[PBEsol] HYO2 (Pmn21): lowest zone-center optical phonon frequency (negative if imaginary) = 113.6 1/cm, average high-frequency dielectric constant = 3.710, static refractive index n(0) averaged over directions = 1.926
[PBEsol] anti-K2NiF4-type Ca₄Bi₂O, -3% uniaxial strain along [001]: lowest zone-center optical phonon frequency (negative if imaginary) = 61.57 1/cm
[MACE-MPA-0+D3(BJ) (machine-learned potential)] Zn4SeTe3 (Pm): lowest zone-center optical phonon frequency (negative if imaginary) = 35.31 1/cm
[PET-OMAD-S (machine-learned potential)] B2 MgLa (Pm3̄m, no. 221), -1% biaxial strain in the (001) plane: lowest zone-center optical phonon frequency (negative if imaginary) = 191.1 1/cm
[PET-OMat-S (machine-learned potential)] trigonal Ga₃Al₃As₅Sb (P3m1, no. 156): lowest zone-center optical phonon frequency (negative if imaginary) = 37.55 1/cm
[PET-MAD-S 1.6 (machine-learned potential)] cubic SrTiO₃: lowest zone-center optical phonon frequency (negative if imaginary) = -67.42 1/cm
[PET-OMat-S (machine-learned potential)] rock-salt ZrN (Fm3̄m, no. 225), +2% uniaxial strain along [111]: lowest zone-center optical phonon frequency (negative if imaginary) = 453.3 1/cm
[PBEsol] orthorhombic LiLaCdAs₂ (Pmmm, no. 47), on the lattice of LiLaCdP2: lowest zone-center optical phonon frequency (negative if imaginary) = 35.11 1/cm
[PBE] LiNbO3-type LiTaO₃, +2.4% biaxial strain in the (0001) plane, other dimensions held: lowest zone-center optical phonon frequency (negative if imaginary) = 126.9 1/cm, average high-frequency dielectric constant = 5.005, static refractive index n(0) averaged over directions = 2.237, optical anisotropy Δn (n_e − n_o) = -0.013; vs measured: unstrained LiTaO3 (R3c): electronic permittivity 4.73 (single crystal, at 500 nm, in the basal plane, square of index near 500 nm, not long-wavelength limit), refractive index 2.18 (single crystal, at 633 nm, listed as n0), size of the birefringence 0.006 (single crystal, at 589 nm)
[LDA] hexagonal NiS, +2% uniaxial strain along [1-100], other dimensions held: lowest zone-center optical phonon frequency (negative if imaginary) = 84.51 1/cm
[PET-OMat-S (machine-learned potential)] rhombohedral PdCo₃ (R3̄m, no. 166): lowest zone-center optical phonon frequency (negative if imaginary) = 80.43 1/cm
[PBEsol] orthorhombic In₂AlN₃ (Imm2, no. 44), -1.2% uniaxial strain along [001]: lowest zone-center optical phonon frequency (negative if imaginary) = 109.2 1/cm